Calculated properties

DFT (PBEsol) gives HfTi₂NbN₄ in P4mm, no. 99 ((100) plane strained biaxially by +0.75%) a mean atomic volume of 10 Å3/atom.
r2SCAN meta-GGA gives Ta₂Nb₃C₅ in C2/m, no. 12 a mean atomic volume of 11 Å3/atom.
DFT (PBE) gives L21 TiRu₂Al a mean atomic volume of 14 Å3/atom.
PET-OMat-S (machine-learned potential) predicts that AgZn₂GaO₄ in P2/m, no. 10 has a mean atomic volume of 12 Å3/atom.
PET-OMat-S (machine-learned potential) predicts that HfZrTi2Mo8 in P3m1 has a mean atomic volume of 18 Å3/atom.
AM05 predicts that In2NP in P3m1 has a mean atomic volume of 20 Å3/atom.
DFT-LDA gives Cu2SeTe in P-6m2 (-1.6% uniaxial strain along [0001]) a mean atomic volume of 18 Å3/atom.
PBE+D3(BJ) gives GeSbSe in Pnna, no. 52 ((001) plane strained biaxially by -0.75%) a mean atomic volume of 29 Å3/atom.